HSE06 on r²SCAN geometries run on amorphous InGaZnO4 (cooled at 270 K/ps), O atom (bonded to 1 In and 2 Ga; 3.30 Å from the defect) at an O vacancy holding two H (charge 0; as two H on metals; the missing O was bonded to 2 In and 2 Ga; nearest metals Ga at 1.8 Å, In at 2.1 Å, Ga at 2.4 Å, In at 2.5 Å and In at 3.6 Å) (remark: such values missed their lab check; a learned potential made the glass) finished: quadrupole coupling C_Q of ¹⁷O = 5.99 MHz